stannite-type CuGaS4Zn2(110) by DFT-r2SCAN -> specific surface energy 0.56 J/m^2
hexagonal Ca2IrSi3(0001) (space group P6/mmm) by DFT-r2SCAN -> specific surface energy 1.24 J/m^2
SrCaBN2F (space group Pnma) by r2SCAN+U, scaled to measurement -> r²SCAN+U emission energy Eem of Mn²⁺ 2.08 eV
LaCoAl (space group P4/nmm) by DFT-r2SCAN -> B0 52 GPa
hexagonal LaP3Zn3(21-30) (space group P63/mmc) by r2SCAN+rVV10 -> specific surface energy 0.93 J/m^2
trigonal O6Pa2Sr (space group P-31m) by DFT-r2SCAN -> V/N 17.0 Å³ per atom
NaMgAlH6 (space group P-31c) by DFT-r2SCAN -> magnetization M 0.00 Bohr magnetons per atom
Si4P2S5 (space group P42/mcm) by DFT-r2SCAN -> V/N 38.6 Å³ per atom
tetragonal ordered TiRu2Sn0.5Si0.5 (space group I41/amd) by r2SCAN+rVV10 -> B0 249 GPa
monoclinic As7Mg16N24Re (space group Pm) by r2SCANh -> magnetization M 0.00 Bohr magnetons per atom
orthorhombic ordered ReGa0.5Al0.5Si (space group Pmma) by DFT-HSE06 -> calculated band-gap energy 0.87 eV
tetragonal Ba2Te4Th (space group I-42d) by r2SCAN+rVV10 -> B0 45 GPa
monoclinic Bi9Pb8Te9 (space group C2/m) by rev-vdW-DF2 -> formation energy from the elements -0.22 eV per atom
tetragonal GaNaSe2 (space group I-42d) by DFT-r2SCAN -> B0 31 GPa
hexagonal InLaS2 (space group P63/mmc), neutral v(S) by r2SCAN+rVV10 -> change in net spin moment caused by a single vacancy 0.00 Bohr magnetons
tetragonal CN2Nb4 (space group I4/mmm) by DFT-PBEsol -> magnetization M 0.00 Bohr magnetons per atom
cubic CuGaZr (space group F-43m) by DFT-r2SCAN -> ρ 7.06 g/cm^3, decomposition energy ΔEd (compound minus competing phases) 62 meV/atom, E_coh 4.59 eV per atom, density of states at the Fermi level 0.02 per eV per atom
C16 NiZr2 by DFT-r2SCAN -> magnetization M 0.00 Bohr magnetons per atom
rhombohedral Lu6MgPt7 (space group R-3) by MS2 -> ρ 15.23 g/cm^3, density of states at the Fermi level 0.45 per eV per atom
tetragonal H2MgO4Sn (space group P42/m) by DFT-r2SCAN -> V/N 11.2 Å³ per atom
tetragonal ordered RbMgBr0.5Cl2.5 (space group P4/mmm) by evGW0 from r2SCAN -> Eg^dir (evGW₀) 7.70 eV
orthorhombic LaLuO3 by DFT-HSE06 -> calculated direct gap Eg^dir 6.37 eV [observed: optical gap = 5.6 eV (perovskite)]
tetragonal RuSi8V3 (space group P4/mmm) by DFT (LDA) -> V/N 12.2 Å³ per atom
tetragonal Fe3Rh (space group P4/nmm) by DFT-r2SCAN -> V/N 12.5 Å³ per atom